Calculated properties

clean Si$_{0.5}$Ge$_{0.5}$(001)-(2×1) at the in-plane lattice constant of Si (−2.0% strain), reaction PH3(g) → PH2* + H* (dissociative adsorption; PH2 goes to the Si atom and H to the Ge atom) at the two atoms of one dimer (bare Si and bare Ge), A = 2.36 nm² per surface cell / r²SCAN+rVV10 (remark: one random arrangement of the alloy) / length of the new P-Si bond in the product 2.27 Å / length of the new H-Ge bond in the product 1.53 Å